Within DFT (r2SCAN), Ti2NAs (space group R3m, rhombohedral) is found to have a unit-cell parameter a of 3.174 Å, a lattice parameter c of 17.63 Å, a density ρ of 5.979 g/cm3 and an avg. NN distance r_NN of 2.243 Å.
Cu2ZnSnS4 (space group P-42m) was studied in DFT (r2SCAN), where its unit-cell parameter a equals 5.405 Å, its lattice parameter c equals 5.424 Å, its density ρ equals 4.604 g/cm3, its avg. NN distance r_NN equals 2.320 Å and its average nearest-neighbor distance around S (CN = 4) equals 2.345 Å. In experiments on Cu2ZnSnS4 (tetragonal), the density is 4.55 g/cm³ (calculated from X-ray cell).
Within DFT (r2SCAN), LaYMo2N6 (space group Pm) (+2.4% uniaxial strain along [001]) is found to have a unit-cell parameter a of 5.660 Å, a b-axis lattice constant of 3.742 Å, a lattice parameter c of 8.139 Å, a density ρ of 5.138 g/cm3, an avg. NN distance r_NN of 1.964 Å and a shortest bond length from Y to its first coordination sphere of 2.368 Å.
Within HSE06+D3, COTe (space group R3m, rhombohedral) (remark: doubtful: two programs disagree under rev-vdW-DF2) is found to have a unit-cell parameter a of 7.054 Å and a lattice parameter c of 6.308 Å.
LuScZnIn (space group I4/mmm, tetragonal) (biaxial ε_∥ = +1.5%, (110) plane) was studied in DFT (r2SCAN), where its unit-cell parameter a equals 4.915 Å, its lattice parameter c equals 14.40 Å, its density ρ equals 7.646 g/cm3, its avg. NN distance r_NN equals 2.995 Å, its shortest bond length from In to its first coordination sphere equals 3.117 Å and its distance from indium to the furthest atom in its first coordination sphere equals 3.599 Å.
RbK2ScCl6 (space group R-3, rhombohedral) (+1% strain applied along the [11-20] axis) was studied in DFT (r2SCAN), where its unit-cell parameter a equals 7.844 Å, its lattice parameter c equals 17.99 Å, its density ρ equals 2.173 g/cm3, its avg. NN distance r_NN equals 2.700 Å, its shortest bond length from Cl to its first coordination sphere equals 2.500 Å and its distance from chlorine to the furthest atom in its first coordination sphere equals 2.505 Å.
Within DFT (r2SCAN), ordered Al0.25Ga0.75P0.5Sb0.5 (space group C2, monoclinic) is found to have a unit-cell parameter a of 12.89 Å, a b-axis lattice constant of 5.805 Å, a lattice parameter c of 5.803 Å, a density ρ of 4.637 g/cm3, an avg. NN distance r_NN of 2.448 Å and a β (conventional cell) of 116.7 deg.
Within DFT (r2SCAN), GeSi10C (space group P3m1, trigonal) is found to have a unit-cell parameter a of 3.751 Å, a lattice parameter c of 18.45 Å, a density ρ of 2.699 g/cm3, an avg. NN distance r_NN of 2.247 Å, a shortest bond length from C to its first coordination sphere of 1.911 Å and a distance from carbon to the furthest atom in its first coordination sphere of 1.911 Å.
YZrF6 (space group Fm-3m) (+0.5% uniaxial strain along [110]) was studied in DFT (r2SCAN), where its unit-cell parameter a equals 8.569 Å, its density ρ equals 3.105 g/cm3, its avg. NN distance r_NN equals 2.109 Å, its shortest bond length from Zr to its first coordination sphere equals 2.098 Å, its distance from zirconium to the furthest atom in its first coordination sphere equals 2.098 Å and its average lateral strain equals -0.264 %.
Within hybrid DFT (HSE06), Li3ReO4 (space group I-42m, tetragonal) (at a pressure of 10 GPa) is found to have a unit-cell parameter a of 4.928 Å, a lattice parameter c of 6.235 Å, a density ρ of 5.946 g/cm3, an avg. NN distance r_NN of 1.857 Å, a shortest bond length from Li to its first coordination sphere of 1.908 Å and a distance from lithium to the furthest atom in its first coordination sphere of 1.972 Å.
Within DFT (r2SCAN), CdGeN2 (space group I-42d, tetragonal) (biaxial ε_∥ = +1.6%, (001) plane) is found to have a unit-cell parameter a of 5.012 Å, a lattice parameter c of 8.430 Å, a density ρ of 6.684 g/cm3, an avg. NN distance r_NN of 1.975 Å, a shortest bond length from N to its first coordination sphere of 1.869 Å and a distance from nitrogen to the furthest atom in its first coordination sphere of 1.869 Å.
Within DFT-PBEsol, BaPd2Sn2 (space group P-1, triclinic) is found to have a unit-cell parameter a of 4.710 Å, a b-axis lattice constant of 4.903 Å, a lattice parameter c of 6.057 Å, a density ρ of 7.969 g/cm3, an avg. NN distance r_NN of 2.788 Å and an average nearest-neighbor distance around Ba (CN = 18) of 3.680 Å.